Al4AuPt (P4/mmm, tetragonal) was studied in r2SCAN, where its minimum ħω_p over polarizations equals 7.61 eV, its plasma frequency anisotropy ω_p,mid/ω_p,max along the principal axes equals 1, its flat-surface solar absorptance equals 20 %, its visible light transmittance of a film 10 nm thick equals 64 %, its quasi-static Q_LSPR (−ε_1/ε_2) at 633 nm equals 4.01 and its 633 nm reflectivity equals 88 %.